First-principles data

Calculations on tetragonal YRh2Si2 (I4/mmm, No. 139) with DFT-r2SCAN yield a magnetic moment of 0.00 μB/atom.